Computed values

amorphous InGaZnO_x (In/Ga/Zn molar ratio 3/1/1), In atom (bonded to 5 O; to 6 O without the defect; 2.63 Å from the defect) at an O vacancy (charge +2; the missing O was bonded to 3 In; nearest metals In at 2.6 Å, In at 2.6 Å, In at 2.7 Å, In at 3.1 Å and In at 3.5 Å) by HSE06 on r2SCAN geometries (remark: such values missed their lab check, which had only other elements; a learned potential made the glass) => ¹¹⁵In nuclear quadrupole coupling constant (C_Q) 145 MHz
amorphous InGaZnO4 (cooled at 3 K/ps), In atom (neighbours O at 2.05, 2.10, 2.12, 2.15 and 2.25 Å; nearest metal Ga at 3.02 Å; 2.12 Å from the defect) at an O vacancy (charge +2; the missing O was bonded to 1 In, 1 Ga and 2 Zn; nearest metals Ga at 1.9 Å, In at 2.1 Å, Zn at 2.5 Å, Zn at 2.5 Å and In at 3.7 Å) by r2SCAN (remark: such values missed their lab check, which had only other elements; a learned potential made the glass) => ¹¹⁵In nuclear quadrupole coupling constant (C_Q) -113 MHz, quadrupolar asymmetry parameter η$_Q$ 0.42
amorphous InGaZnO_x (In/Ga/Zn molar ratio 2/1/1), In atom (bonded to 6 O at 2.05 to 2.45 Å), defect-free, quenched sample 6 by r2SCAN (remark: such values missed their lab check, which had only other elements; a learned potential made the glass) => ¹¹⁵In nuclear quadrupole coupling constant (C_Q) -254 MHz, quadrupolar asymmetry parameter η$_Q$ 0.21
amorphous oxide of In and Ga in the atomic ratio 2:1, In atom (bonded to 6 O; to 7 O without the defect; 2.63 Å from the defect) at an O vacancy holding two H (charge +2; as one H on metal and a hydroxyl; the missing O was bonded to 4 In; nearest metals In at 2.1 Å, In at 2.2 Å, In at 2.3 Å, In at 2.6 Å and In at 3.6 Å) by r2SCAN (remark: such values missed their lab check, which had only other elements; a learned potential made the glass) => ¹¹⁵In nuclear quadrupole coupling constant (C_Q) -241 MHz, quadrupolar asymmetry parameter η$_Q$ 0.64
amorphous InGaZnO_x (In/Ga/Zn molar ratio 5/1/6), In atom (bonded to 5 O; 3.82 Å from the defect) at an O vacancy (charge +2; the missing O was bonded to 2 In and 2 Zn; nearest metals Zn at 1.9 Å, In at 2.2 Å, In at 2.3 Å, Zn at 2.6 Å and Ga at 3.2 Å) by LAK on r2SCAN geometries (remark: such values missed their lab check, which had only other elements; a learned potential made the glass) => ¹¹⁵In nuclear quadrupole coupling constant (C_Q) 282 MHz
amorphous InGaZnO_x (In/Ga/Zn molar ratio 4/1/1), In atom (bonded to 6 O; 3.78 Å from the defect) at interstitial H (charge +1; as a hydroxyl; nearest metals Zn at 2.5 Å, In at 2.6 Å, Ga at 2.6 Å, In at 2.7 Å and In at 3.0 Å) by LAK on r2SCAN geometries (remark: such values missed their lab check, which had only other elements; a learned potential made the glass) => ¹¹⁵In nuclear quadrupole coupling constant (C_Q) -257 MHz
amorphous oxide of In and Zn in the atomic ratio 1:1, In atom (bonded to 6 O; 3.43 Å from the defect) at interstitial H (charge -1; as a hydroxyl; nearest metals Zn at 2.5 Å, Zn at 2.5 Å, Zn at 2.6 Å, In at 2.6 Å and In at 2.6 Å) by HSE06 on r2SCAN geometries (remark: such values missed their lab check, which had only other elements; a learned potential made the glass; metals trap two of the electrons, and in HSE06 such forms are almost never as stable as charge +1; the sign means little, as η is near 1) => ¹¹⁵In nuclear quadrupole coupling constant (C_Q) -165 MHz
amorphous InGaZnO_x (In/Ga/Zn molar ratio 2/2/1), In atom (bonded to 6 O at 2.06 to 2.61 Å), defect-free, quenched sample 6 by HSE06 on r2SCAN geometries (remark: such values missed their lab check, which had only other elements; a learned potential made the glass) => ¹¹⁵In nuclear quadrupole coupling constant (C_Q) 310 MHz
amorphous form of In$_2$O$_3$, In atom (bonded to 5 O at 2.09 to 2.17 Å) (the lower in coupling of 2 such), defect-free, quenched sample 3 by HSE06 on r2SCAN geometries (remark: such values missed their lab check, which had only other elements; a learned potential made the glass) => ¹¹⁵In nuclear quadrupole coupling constant (C_Q) 128 MHz
amorphous In-Ga-Zn oxide (In:Ga:Zn = 5:1:3), In atom (with a share of the trapped electrons; neighbours O at 2.17, 2.19 and 2.27 Å; nearest metal Zn at 2.76 Å; 1.35 Å from the defect) at an O vacancy (charge 0; the missing O was bonded to 2 In and 2 Zn; nearest metals In at 1.4 Å, Zn at 1.8 Å, Zn at 2.6 Å, In at 2.6 Å and Zn at 3.1 Å) by LAK on r2SCAN geometries (remark: such values missed their lab check, which had only other elements; a learned potential made the glass) => ¹¹⁵In nuclear quadrupole coupling constant (C_Q) 254 MHz, quadrupolar asymmetry parameter η$_Q$ 0.37
amorphous In-Zn oxide (In:Zn = 5:1), In atom (bonded to 6 O; 3.56 Å from the defect) at interstitial H (charge -1; as a hydroxyl; nearest metals In at 2.7 Å, In at 2.8 Å, In at 2.8 Å, In at 2.8 Å and In at 2.9 Å) by HSE06 on r2SCAN geometries (remark: such values missed their lab check, which had only other elements; a learned potential made the glass; metals trap two of the electrons, and in HSE06 such forms are almost never as stable as charge +1; includes a lasting rearrangement of the glass) => ¹¹⁵In nuclear quadrupole coupling constant (C_Q) 283 MHz
amorphous In-Ga-Zn oxide (In:Ga:Zn = 1:3:6), In atom (bonded to 6 O; 3.80 Å from the defect) at an O vacancy (charge 0; the missing O was bonded to 2 Ga and 1 Zn; nearest metals Ga at 1.3 Å, Ga at 1.3 Å, Zn at 3.0 Å, Zn at 3.0 Å and Zn at 3.5 Å) by r2SCAN (remark: such values missed their lab check, which had only other elements; a learned potential made the glass; includes a lasting rearrangement of the glass) => ¹¹⁵In nuclear quadrupole coupling constant (C_Q) -232 MHz, quadrupolar asymmetry parameter η$_Q$ 0.34
amorphous InGaZnO_x (In/Ga/Zn molar ratio 4/2/3), In atom (bonded to 6 O at 2.14 to 2.28 Å), defect-free, quenched sample 2 by HSE06 on r2SCAN geometries (remark: such values missed their lab check, which had only other elements; a learned potential made the glass) => ¹¹⁵In nuclear quadrupole coupling constant (C_Q) 92 MHz
amorphous InGaZnO_x (In/Ga/Zn molar ratio 3/1/2), In atom (bonded to 5 O and 1 H; to 6 O without the defect; 2.10 Å from the defect) at an O vacancy holding two H (charge 0; as two H on metals; the missing O was bonded to 2 In and 1 Ga; nearest metals In at 1.8 Å, Ga at 2.1 Å, In at 2.4 Å, Ga at 3.1 Å and Zn at 3.4 Å) by r2SCAN (remark: such values missed their lab check, which had only other elements; a learned potential made the glass; includes a lasting rearrangement of the glass) => ¹¹⁵In nuclear quadrupole coupling constant (C_Q) -185 MHz, quadrupolar asymmetry parameter η$_Q$ 0.79
amorphous oxide of In and Ga in the atomic ratio 3:1, In atom (bonded to 5 O; to 6 O without the defect; 2.77 Å from the defect) at interstitial H (charge +1; as a hydroxyl; nearest metals In at 2.7 Å, In at 2.8 Å, In at 2.8 Å, In at 3.0 Å and In at 3.0 Å) by r2SCAN (remark: such values missed their lab check, which had only other elements; a learned potential made the glass; includes a lasting rearrangement of the glass) => ¹¹⁵In nuclear quadrupole coupling constant (C_Q) 148 MHz, quadrupolar asymmetry parameter η$_Q$ 0.42
amorphous oxide of In and Ga in the atomic ratio 1:1, In atom (bonded to 6 O at 2.11 to 2.29 Å), defect-free, quenched sample 4 by LAK on r2SCAN geometries (remark: such values missed their lab check, which had only other elements; a learned potential made the glass; the sign means little, as η is near 1) => ¹¹⁵In nuclear quadrupole coupling constant (C_Q) -172 MHz
amorphous InGaZnO_x (In/Ga/Zn molar ratio 10/1/1), In atom (bonded to 6 O; 3.47 Å from the defect) at an O vacancy holding one H (charge -1; as H on metal; the missing O was bonded to 3 In and 1 Zn; nearest metals In at 1.7 Å, In at 2.0 Å, In at 2.3 Å, In at 3.5 Å and In at 3.9 Å) by HSE06 on r2SCAN geometries (remark: such values missed their lab check, which had only other elements; a learned potential made the glass; it may ionize in a larger cell; metals trap two of the electrons, and in HSE06 such forms are almost never as stable as charge +1; the sign means little, as η is near 1) => ¹¹⁵In nuclear quadrupole coupling constant (C_Q) 248 MHz
amorphous In-Zn oxide (In:Zn = 2:1), In atom (neighbours O at 2.05, 2.08, 2.16, 2.17 and 2.28 Å; nearest metal Zn at 3.07 Å; 2.37 Å from the defect) at interstitial H (charge +1; as a hydroxyl; nearest metals In at 2.4 Å, In at 2.7 Å, In at 2.8 Å, In at 2.9 Å and In at 3.3 Å) by LAK on r2SCAN geometries (remark: such values missed their lab check, which had only other elements; a learned potential made the glass) => ¹¹⁵In nuclear quadrupole coupling constant (C_Q) -333 MHz, quadrupolar asymmetry parameter η$_Q$ 0.36
amorphous oxide of In and Ga in the atomic ratio 1:5, In atom (bonded to 6 O; 2.48 Å from the defect) at interstitial H (charge +1; as a hydroxyl; nearest metals Ga at 2.4 Å, Ga at 2.5 Å, In at 2.5 Å, Ga at 2.8 Å and Ga at 2.9 Å) by HSE06 on r2SCAN geometries (remark: such values missed their lab check, which had only other elements; a learned potential made the glass) => ¹¹⁵In nuclear quadrupole coupling constant (C_Q) -166 MHz